ordered Sn₀.₅Ge₀.₅O₂ (Pmn2₁, No. 31)
functional: HSE06@PBE
calculated smallest direct gap: 2.368 eV

3C-SiC, +1.2% uniaxial strain along [110]
functional: r²SCAN
calculated smallest direct gap: 4.957 eV
measured: unstrained SiC (cubic, F-43m): smallest direct gap = 6.0 eV (300 K)

cubic CsPbBr3 (Pm-3m)
functional: AM05
calculated smallest direct gap: 1.642 eV

Ba₃HfTi₂O₉ (Pmm2, No. 25)
functional: r²SCAN
calculated smallest direct gap: 2.954 eV

RbHS (P21/m), on the lattice of KHS
functional: HSE06@PBE
calculated smallest direct gap: 4.539 eV

SnSi7Ge8 (Cm), -2.4% biaxial strain in the (100) plane
functional: PBE
calculated smallest direct gap: 0.353 eV

NiAs-type BaO (P6₃/mmc, No. 194), -1.6% uniaxial strain along [1-100]
functional: HSE06@PBE
calculated smallest direct gap: 3.955 eV
measured: unstrained BaO (NaCl type, Fm-3m): smallest direct gap = 3.98 eV (single crystal, 2 K, direct gap at X point)

Sr₂BiTaO₆ (Pmm2, No. 25)
functional: HSE06@PBE
calculated smallest direct gap: 3.336 eV